Crystal; Symmetry; Functional; Result
Ca4GeS5; I4; r²SCAN; "first-order pressure coefficient of the electronic gap -89.2 meV/GPa; calculated bandgap volume deformation potential αV 5.11 eV; calculated direct band gap deformation potential ∂Eg,dir/∂ln V 4.16 eV; bulk modulus under hydrostatic loading 57.3 GPa"
NiMgO2; R-3m; r2SCAN+U; "first-order pressure coefficient of the electronic gap 8.0 meV/GPa; calculated bandgap volume deformation potential αV -1.52 eV; calculated direct band gap deformation potential ∂Eg,dir/∂ln V -1.58 eV; volume scaling exponent of the magnetic moment 0.00; bulk modulus under hydrostatic loading 189 GPa"
FeAl(BO3)2; R-3; r2SCAN+U; "first-order pressure coefficient of the electronic gap 14.2 meV/GPa; calculated bandgap volume deformation potential αV -2.90 eV; calculated direct band gap deformation potential ∂Eg,dir/∂ln V -2.85 eV; volume scaling exponent of the magnetic moment 0.02; bulk modulus under hydrostatic loading 205 GPa"
CdBi2O6; P321; r²SCAN; "first-order pressure coefficient of the electronic gap 23.6 meV/GPa; calculated bandgap volume deformation potential αV -2.82 eV; calculated direct band gap deformation potential ∂Eg,dir/∂ln V -3.24 eV; bulk modulus under hydrostatic loading 120 GPa"
BaSnAs2O8; C2/m; r²SCAN; "first-order pressure coefficient of the electronic gap 58.8 meV/GPa; calculated bandgap volume deformation potential αV -2.89 eV; calculated direct band gap deformation potential ∂Eg,dir/∂ln V -2.17 eV; bulk modulus under hydrostatic loading 49.1 GPa"
MgCuAg2Ba2F14; C2/c; r²SCAN; "first-order pressure coefficient of the electronic gap -8.2 meV/GPa; calculated bandgap volume deformation potential αV 0.51 eV; calculated direct band gap deformation potential ∂Eg,dir/∂ln V 0.51 eV; volume scaling exponent of the magnetic moment 0.04; bulk modulus under hydrostatic loading 62.3 GPa"
AsSeS; C2/m; r2SCAN+rVV10; "first-order pressure coefficient of the electronic gap -110 meV/GPa; calculated bandgap volume deformation potential αV 3.09 eV; calculated direct band gap deformation potential ∂Eg,dir/∂ln V 1.55 eV; bulk modulus under hydrostatic loading 28.0 GPa"
6H-TcBaO3; P63/mmc; r²SCAN; "first-order pressure coefficient of the electronic gap -27.1 meV/GPa; calculated bandgap volume deformation potential αV 3.81 eV; calculated direct band gap deformation potential ∂Eg,dir/∂ln V 2.41 eV; volume scaling exponent of the magnetic moment 1.08; bulk modulus under hydrostatic loading 141 GPa"